First-principles data

Compound; Symmetry; Case; Functional; Remark; Result
InP; F-43m; Ni on In's site at the In core of the perfect 60° dislocation, Burgers vector 1/2⟨110⟩, line along ⟨110⟩, glide plane (111), core structure: glide set, with a 5/7 ring and a single period, one defect per 16.7 Å of line; HSE06 on r2SCAN geometries; the same calculation in r2SCAN missed its lab check in Si; "binding energy to the dislocation (positive if they attract, Fermi level at mid-gap, charge 0 at the core and -1 in the bulk) 0.55 eV; binding energy to the dislocation (positive if they attract, charge 0) 1.00 eV; binding energy to the dislocation (positive if they attract, charge -1) 0.43 eV"
Si(100)-(2×1), with one H on each dimer atom; -; "band of the skeletal bend at CH bonded to two C and Ru (mixed with the antisymmetric Ru-C stretch of CH bonded to two C and Ru; the lower in wavenumber of 2 such; one mode per cell) at the reacting site after the step Si-H* + Ru(EtCp)(dmpd) → Si-Ru(EtCp)* + Hdmpd (dmpd = 2,4-dimethylpentadienyl), 1.2 nm² cell"; r2SCAN+rVV10; "not checked against measurements; the product may have lower forms"; infrared intensity (per cell, field normal to the surface) 0.7 km/mol
alpha-cristobalite SiO2 (101) surface carrying 4.9 × 10¹⁴ single silanols/cm²; -; band of the Hf-O stretch of OH bonded to Hf (one mode per cell) at the reacting site after the step O-Hf(C5H5)(NMe2)(OH)* + H2O → O-Hf(C5H5)(OH)2* + HNMe2 (earlier: HfCp(NMe2)3 binds at O-H and loses NMe2 as HNMe2, then H2O replaces the grafted group's NMe2 with OH, releasing HNMe2), 1.6 nm² cell; r2SCAN+rVV10; "not checked against measurements; the product may have lower forms; less sure, as it couples to atoms that were held"; infrared intensity (per cell, field normal to the surface) 0.1 km/mol
Ge dangling bond with mixed back-bonding (two Si, one Ge) near SiO2-covered relaxed Si0.5Ge0.5(001); -; 0.9 Å into the Si0.5Ge0.5 from interface 1, total charge -1, reaction: Ge-H + H in a bond of the channel → bare Ge + H2; HSE06 hybrid DFT; "one path at one site in one model; the bonds that change differ from those named; this method missed its lab check"; "energy of the initial state relative to the neutral dangling bond alone, H2 in the gas and an electron at the conduction edge of Si0.5Ge0.5 -0.17 eV; energy of the transition state relative to the neutral dangling bond alone, H2 in the gas and an electron at the conduction edge of Si0.5Ge0.5 0.28 eV; energy of the final state relative to the neutral dangling bond alone, H2 in the gas and an electron at the conduction edge of Si0.5Ge0.5 -0.04 eV"
SiMe3Cl adsorbed on hydroxylated tetragonal SrTiO3(001), SrO-ended, with 3.3 OH that bridge two Sr and 3.3 lattice OH per nm²; -; coverage 0.83 per nm², intact; r2SCAN+rVV10; "the real surface's reconstruction is left out; the surface is metastable, as it has a lower form; at best metastable, as a reacted form is lower in r2SCAN+rVV10"; "deformation energy of the surface 0.05 eV; deformation energy of the adsorbate 0.02 eV; interaction energy of the deformed adsorbate and surface -0.69 eV; nonlocal dispersion term of the adsorption energy -0.33 eV"
GaN(10-10), with one NH2 on each top Ga and one H on each top N; -; "C atom (in C6H18HfN3; bonded to 3 H and N; one of 6 alike) of the adsorbed product of the step N-H* + Hf(NMe2)4 → N-Hf(NMe2)3* + HNMe2, coverage 1.01 per nm²"; HSE06 ΔSCF on r2SCAN+rVV10 geometries; "its lab check passed, but had no case like this; the product may have lower forms"; core-level C 1s binding energy (from the vacuum level of the adsorbate-free surface, calibrated to one measured line) 289.43 eV
monoclinic ZrO2; -; vanadium atom occupying a Zr lattice site, net spin 0 μB at charge +1 and 1 μB at charge 0; r2SCAN meta-GGA; "from an extrapolated curve; such barriers missed their lab check, and real ones can be far lower"; classical capture barrier from the configuration-coordinate curves (electron capture at charge +1) 0.63 eV
NiAl (CsCl prototype), Σ5 (210)[001] symmetric tilt GB, Ti on Al site; -; most stable site, one solute atom per 0.73 nm²; r2SCAN meta-GGA; -; "shortest Ti-Ni distance from the solute 2.46 Å; shortest Ti-Al distance from the solute 2.88 Å; Bader charge of the Ti solute 1.38 e; Voronoi volume of the Ti solute 14.0 Å³"
clean Ru(0001); -; "band of the symmetric Ru-O stretch of O bonded to C and three Ru (mixed with the motion of the slab's own bonds; skeletal bend at Ru bonded to O and 9 Ru; one mode per cell) at the reacting site before the step OMe* → H2C=O* + H* (earlier: OMe is adsorbed alone), 1.0 nm² cell"; DFT (PBEsol); such values missed their lab check in r2SCAN+rVV10; harmonic wavenumber 335 cm-1
diamond-cubic Ge; Fd-3m; interstitial B, charge -1; HSE06 hybrid DFT; rough, as its electronic state depends on the k-points; "distance from B to Ge (the nearest Ge) 2.01 Å; stretching force constant between B and Ge (the nearest Ge) 11.4 eV/Å²; distance from B to Ge (the 2nd nearest Ge) 2.06 Å; stretching force constant between B and Ge (the 2nd nearest Ge) 9.0 eV/Å²; distance from B to Ge (the 3rd to 4th nearest Ge) 2.15 Å; stretching force constant between B and Ge (the 3rd to 4th nearest Ge) 4.9 eV/Å²"
surface reaction SiI3CH3(ad) → CH3(ad) + SiI3(ad) on Si-terminated MoSi2(10-11) (hexagonal phase); -; -; harmonic transition-state theory on r2SCAN+rVV10//rev-vdW-DF2; "the same calculation in rev-vdW-DF2 missed its lab check on barriers; the surface itself rearranges; an adsorbate has partly split"; log10 of the backward rate constant in s⁻¹ (300 °C, per site at unit coverages) -12.1
CH3 adsorbed on F-precovered (14.9 nm⁻²) Al-terminated RuAl(100); -; 1.07 nm² cell; RPBE//rev-vdW-DF2; "the same calculation in rev-vdW-DF2 missed its lab check on clean surfaces; the surface itself rearranges"; "adsorption energy (negative if bound) -0.16 eV; change in adsorption energy from the clean surface (positive if weaker) 1.87 eV"
Ta(110) with 0.8 F per nm² on its terrace; -; etch step *Ta + *F → TaF(g) (the Ta is an adatom, and takes F from the terrace), 1.23 nm² cell; r2SCAN+rVV10; "not checked against measurements; a higher saddle may lie on the way"; "activation barrier 0.79 eV; reverse barrier (from the adsorbed products) 0.63 eV"
Re; P63/mmc; free-standing 1.25 nm diameter [2-1-10] nanowire, 23 atoms per repeat; r2SCAN meta-GGA; this method missed its lab check on elements' work functions; work function 4.74 eV
uncoated beta-Ga2O3(010); -; ordered monolayer of the thiol C6H6S (R-SH → RS* + H*, R = phenyl, H* on a surface anion), 2.91 molecules per nm², 2 per cell; r2SCAN+rVV10 on rev-vdW-DF2 geometries; "not checked against measurements; the uncoated surface has a lower, rebuilt form"; reaction energy per molecule (from the uncoated surface and the gas, negative if favourable) -2.73 eV
gas-phase dissociative ionization e⁻ + MnCp(C2H4)(CO)2 → Mn(C2H4)(CO)2⁺ + Cp + 2 e⁻; -; -; PBE0-D3(BJ)//ωB97X-D3(BJ); "not checked against measurements; the double hybrid and the other functionals disagree"; thermochemical threshold energy at 0 K 9.79 eV
corundum (Al2O3); -; Cu-Ca pair (Cu_i–Ca_Al), charge +2, spin 1, about C1 symmetry, nucleus: Al with 6 O at 1.80 to 1.99 Å and 1 Cu at 2.27 Å, 2.27 Å from the atom with the most spin; PBEsol on HSE06 geometries; the isotropic part lacks core polarization; "isotropic ²⁷Al hyperfine coupling a -4.79 MHz; axial ²⁷Al hyperfine coupling b (A∥ = a + 2b) 0.65 MHz"
the reaction Al(CH3)2* + RhCl(CO)2* → Al(CH3)2Cl* + Rh(CO)2* on Rh(100); -; -; optB88-vdW//rev-vdW-DF2; this method puts whole depositions too far uphill; reaction energy (each species adsorbed separately) -0.29 eV
fluorinated wurtzite ZnO(10-10), with 11.9 F per nm²; -; "O atom (in C5HF6O2; bonded to C, and to Zn of the surface) of reacted hexafluoroacetylacetone (enol) (split into C5HF6O2 (on Zn) and H (on O)), coverage 0.75 per nm²"; r2SCAN on r2SCAN+rVV10 geometries; "the surface is metastable, as it has a lower form; other products may be lower"; "Bader charge of O (ground state) -1.22 e; Bader charge of O (with the core hole, counting its charge) -0.75 e; adsorbate's gain of Bader electrons with the core hole (which overstates the charge transfer) 0.18"
a-In–Ga–Zn–O with cation ratio In:Ga:Zn = 3:1:2; -; "O atom (bonded to 3 In and 1 Zn; 2.38 Å from the defect) at an O vacancy (charge +2; the missing O was bonded to 2 In, 1 Ga and 1 Zn; nearest metals In at 1.9 Å, Ga at 2.0 Å, In at 2.6 Å, In at 2.9 Å and Zn at 3.2 Å)"; HSE06 on r2SCAN geometries; "such values missed their lab check; a learned potential made the glass; includes a lasting rearrangement of the glass"; quadrupole coupling C_Q of ¹⁷O 1.02 MHz
bare Cu2O(111); -; N atom (bonded to 2 C and Si, and to Cu of the surface) of intact adsorbed SiMe3(NMe2), coverage 0.81 per nm²; r2SCAN on r2SCAN+rVV10 geometries; "another termination may be more stable; the surface is metastable, as it has a lower form"; "Bader charge of N (ground state) -1.40 e; Bader charge of N (with the core hole, counting its charge) -1.28 e; adsorbate's gain of Bader electrons with the core hole (which overstates the charge transfer) 0.24"
ZrO2 in the monoclinic P21/c phase, V substituting on 3.12% of cation sites and N on 1.56% of anion sites; -; stress-free, one quasi-random Zr31VO63N cell; r2SCAN+rVV10; -; "monoclinic angle 99.2 degrees; volume per cation site 34.91 Å³"
amorphous In-Zn oxide (In:Zn = 5:1); -; "O atom (neighbours In at 2.08 Å (which has 5 O), In at 2.09 Å (5 O), Zn at 2.18 Å (5 O), In at 2.38 Å (5 O); 1.88 Å from the defect) at an O vacancy (charge +2; the missing O was bonded to 2 In and 1 Zn; nearest metals Zn at 2.3 Å, In at 2.3 Å, In at 2.5 Å, Zn at 3.0 Å and Zn at 3.1 Å), 1 eV broadening, energy scale calibrated to ZnO's measured peak"; r2SCAN with a full core hole; "such values missed their lab check; a learned potential made the glass"; "onset of the O K-edge absorption (where the cross-section reaches 0.25 Mb) 531.51 eV; centroid of the O K-edge absorption (over 528 to 548 eV) 538.36 eV; peak energy of the O K-edge absorption (1st of 3 peaks) 533.3 eV; peak energy of the O K-edge absorption (2nd of 3 peaks) 538.1 eV; peak energy of the O K-edge absorption (3rd of 3 peaks) 543.5 eV"
gaseous Sb(NHMe)3; -; name: tris(methylamido)antimony; binary-encounter-Bethe (BEB) theory on G0W0 levels//ωB97X-D3(BJ); this method missed its lab check; peak total electron-impact ionization cross section 22.4 Å²